Simulation summary

According to r2SCAN, the sodium nickel titanium nitride Na2NiTi6N9 (space group C2/m) has a bulk elastic modulus of 180 GPa.